{"formula": "amorphous mixed oxide of indium, gallium and zinc in the atomic proportions 4:2:3", "case": "O atom (neighbours Zn at 2.05 Å (which has 4 O), In at 2.14 Å (5 O), In at 2.17 Å (6 O), In at 2.27 Å (5 O); 2.54 Å from the defect) at an O vacancy (charge 0; the missing O was bonded to 3 In and 1 Zn; nearest metals In at 1.7 Å, In at 2.1 Å, Zn at 2.4 Å, In at 2.7 Å and Zn at 3.1 Å)", "xc": "r²SCAN with a full core hole", "remark": "such values missed their lab check; a learned potential made the glass; it may ionize in a larger cell", "defect-induced shift of the same atom's O K-edge onset [eV]": -0.19, "shift in the center of gravity of the O K-edge absorption relative to the same atom without the defect [eV]": 0.15}
{"formula": "H interstitial in low-density amorphous InGaZnO4 (4.75 g/cm³)", "case": "mean over sites, Fermi level at the conduction band minimum, against ½H2", "xc": "DFT-HSE06", "remark": "a learned potential made the glass; not checked against measurements", "defect formation energy E^f[X^q] for q = +1 [eV]": -0.49, "formation energy in charge state -1 (hydride configurations only for charge -1) [eV]": 0.67}
{"formula": "a-InGaO (In:Ga = 1:1)", "case": "O atom (bonded to 1 In and 2 Ga at 1.84 to 2.12 Å), defect-free, quenched sample 1", "xc": "LAK on r²SCAN geometries", "remark": "such values missed their lab check; a learned potential made the glass", "¹⁷O quadrupole coupling constant (C_Q) [MHz]": 3.42}
{"formula": "fluorinated m-HfO2(-111) with 18.3 F/nm²", "case": "etch step *HfF5 + *O + HF(g) + H2O(g) → *HfF5-F + *O-H + H2O(g) (HF splitting its H-F bond over HfF5 and O, with H2O as the proton's relay), 1.31 nm² cell", "xc": "RPBE//r²SCAN+rVV10", "remark": "not checked against measurements; the surface is metastable, as it has a lower form", "ΔE_co-ads of the two molecules prior to reaction (negative means binding) [eV]": -0.71}
{"formula": "θ-Al2O3", "sg": "C2/m", "case": "vacancy of O, charge +1, spin 1/2, on the O site with 3 Al at a mean 1.83 Å, about Cs symmetry, nucleus: O with 3 Al at 1.76 to 1.89 Å, 3.45 Å from the atom with the most spin, mean of 2 alike", "xc": "DFT-HSE06", "remark": "this charge is never the stable one", "p-orbital spin population in the atom's PAW sphere [electrons]": 0.009}
{"formula": "the reactant complex of the gas-phase ligand exchange MoCl5 + SiH3N(CH3)2 → Mo(N(CH3)2)Cl4 + SiH3Cl", "case": "doublet", "xc": "r²SCAN-D4//ωB97X-D3(BJ)", "remark": "not checked against measurements", "enthalpy change from the free reactants at 298 K [kJ/mol]": -63.8}
{"formula": "single W-for-Si substitution 0.4 Å under the terminating Sc plane of ScSi(010)", "case": "axes c < a < b", "xc": "r²SCAN+rVV10 on rescaled rev-vdW-DF2 geometries", "remark": "the same calculation in rev-vdW-DF2 missed its lab check on pure metals", "substitution energy E_sub (W on the Si site, elemental solid reference states) [eV]": 3.88}
{"formula": "silicon monolayer on germanium (001)-(2×1), hydrogen-passivated away from the reaction site", "case": "reaction Cl* + H* → HCl(g) (recombinative desorption) with one atom from each of two neighbouring top atoms that aren't dimerised (SiH-Cl and SiH-H), 2.56 nm² cell", "xc": "transition-state theory on r²SCAN+rVV10", "remark": "this method missed its lab check on barriers; a lower path may exist", "log10 k (k in s⁻¹) at 300 °C": -5.2, "log10 k (k in s⁻¹) at 400 °C": -2.5, "log10 k (k in s⁻¹) at 500 °C": -0.5}
{"formula": "Si dangling bond (backed by two O and one Si) with added F near the interface of SiO2 on Si(110)", "case": "1.4 Å into the amorphous SiO2 from interface 1", "xc": "DFT-HSE06", "remark": "one site in one model; the site was built around H, so may be tight; a lower structure may be missing; not checked against measurements", "E_b(F) at constant q = 0 (vs. free F atom, E_b > 0 means bound) [eV]": 6.53, "F binding energy with respect to the isolated atom, Fermi energy at the valence-band edge of Si (positive if binding is favourable) [eV]": 5.91, "E_bind (isolated F atom reference, E_F = E_V + E_g/2 of Si, > 0 if bound) [eV]": 6.48, "F detachment energy to a free atom (electron chemical potential at the Si conduction band bottom, positive if bound) [eV]": 6.53}
{"formula": "SiI2CH2CHCH2 adsorbed on Ni-terminated δ-Ni2Si(100) (axes b < a < c)", "xc": "RPBE//rev-vdW-DF2", "remark": "the same calculation in rev-vdW-DF2 missed its lab check", "E_f (vs. CH4(g), SiH4(g), HI(g), H2(g)) [eV]": 0.24}
{"formula": "Al(C2H5)2Cp adsorbed on Al-terminated γ-TiAl(110)", "xc": "optB88-vdW//rev-vdW-DF2", "remark": "the same calculation in rev-vdW-DF2 missed its lab check; some starts fell apart, so it may be short-lived", "formation energy (against Al(C2H5)2Cp(g)) [eV]": -1.19, "ΔE_f (vs. Al(s), CH4(g), H2(g)) [eV]": 7.22}
{"formula": "e + Mo(PF3)3 → PF3 + Mo(PF3)2+ + 2e (dissociative ionization, gas phase)", "xc": "r²SCAN-D4//ωB97X-D3(BJ)", "remark": "not checked against measurements; a ground state's spin is unsure", "E_th (thermochemical, 0 K) [eV]": 9.66}